DFT results

Task: estimate the r²SCAN result for the (021) surface of Ag2Cd2P3S9 (C2).
Answer: surface energy γ 0.13 J/m2

Task: estimate the r2SCAN+rVV10 result for Pd3Cu2Au4Sn(10-14) (R-3m) (remark: perhaps lowered by a distortion).
Answer: surface energy γ 1.48 J/m2

Task: estimate the LDA result for LaPt2Au3(110) (Imm2).
Answer: surface energy γ 1.54 J/m2

Q: What does r²SCAN give for the (021) surface of Hf12O23 (P1) (remark: may be polar)?
A: The surface energy γ is 1.49 J/m2.

Task: estimate the r2SCAN+rVV10 result for VO2F(111) (P4/n).
Answer: surface energy γ 0.22 J/m2

Task: estimate the r²SCAN result for Nb3WOs(0001) (R-3m).
Answer: surface energy γ 3.02 J/m2

Q: What does r²SCAN give for CuNb2O6(001) (C2/c)?
A: The surface energy γ is 0.66 J/m2.

Task: estimate the r2SCAN+rVV10 result for the (010) surface of Ta2WSiTe6 (Pnma).
Answer: surface energy γ 0.18 J/m2

Task: estimate the r2SCAN+rVV10 result for CsLaThGeS2(01-12) (P3m1) (remark: may be polar).
Answer: surface energy γ 0.63 J/m2

Q: What does GGA-PBEsol give for the (001) surface of ZrAg6Al2 (I4/mmm)?
A: The surface energy γ is 1.06 J/m2.

Task: estimate the r2SCAN+rVV10 result for the (210) surface of KWO3 (Pm-3m).
Answer: surface energy γ 1.59 J/m2

Q: What does r²SCAN give for the (121) surface of LaVO3 (Pnma)?
A: The surface energy γ is 1.28 J/m2.